First-principles data

InGaZnO4 in the amorphous phase, Zn atom (bonded to 5 O; 3.62 Å from the defect) at an O vacancy holding two H (charge 0; as two H on metals; the missing O was bonded to 3 In and 1 Ga; nearest metals Ga at 1.7 Å, In at 2.1 Å, In at 2.3 Å, In at 2.6 Å and Zn at 3.4 Å) by r2SCAN (remark: not checked against measurements; a learned potential made the glass; with the core hole its sign may differ) -> initial-state ΔBE(Zn 1s) vs. the Zn mean in the defect-free film 0.19 eV, Zn 1s binding energy shift in the initial-state approximation, relative to the same atom without the defect 0.26 eV